* α-tin monosulfide in Pnma, Co substitutional on Sn, 1 of 16 replaced: HSE06 hybrid DFT lattice constant a 11.38 Å, lattice constant b 3.940 Å, lattice constant c 4.526 Å, mean distance from the doped site to its 3 nearest neighbours 2.279 Å, change in volume per atom 0.062 %
* germanium disulfide in Fdd2, Fe substitutional on Ge (site 1 of 2), 1 of 12 replaced: HSE06 hybrid DFT lattice constant a 10.63 Å, lattice constant b 22.86 Å, lattice constant c 8.643 Å, mean distance from the doped site to its 4 nearest neighbours 2.251 Å, change in volume per atom 1.064 %
* Sr₂CdSb₂ in Cmc2₁: HSE06 hybrid DFT lattice constant a 4.770 Å, lattice constant b 17.95 Å, lattice constant c 7.960 Å, density 5.178 g/cm³, mean distance to the nearest neighbour 3.068 Å, mean distance from Sb to its 2 nearest neighbours 2.945 Å
* Mg₄Pt₅Al in P4/mmm, Zn substitutional on Al, 1 of 4 replaced: r2SCAN meta-GGA lattice constant a 2.940 Å, lattice constant c 17.61 Å, mean distance from the doped site to its 12 nearest neighbours 2.731 Å, change in volume per atom -0.256 %